Computed values

| Compound | Symmetry | Case | Theory | Remark | Mean atomic volume [Å3/atom] |
|---|---|---|---|---|---|
| In2Al2PAs3 | C2/m, #12 | under biaxial strain of +1.2% in the (001) plane | r²SCAN | - | 20.3 |
| Pd6Te3Se | R3, #146 | - | PET-OMat-S (machine-learned potential) | - | 21.3 |
| BaCaS2 | R-3m | +0.8% biaxial strain in the (0001) plane | r²SCAN | - | 28.1 |
| AlGa4P4As | Imm2, #44 | - | GGA-PBEsol | - | 20.7 |
| RbO2Cl | Cmcm, #63 | under biaxial strain of -1% in the (001) plane | SevenNet-0 (machine-learned potential) | doubtful: it relaxed to a cell whose proportions differ from the given one's by over 8% | 21.9 |
| Ti3TaGa2N2 | P3m1 | - | MACE-MPA-0 (machine-learned potential) | - | 13.3 |
| Zn4Se3SF4 | P1, #1 | - | GGA-PBEsol | - | 20.6 |
| Ru5Ge | P2/m | -1% uniaxial strain along [010] | r²SCAN+SOC | - | 13.7 |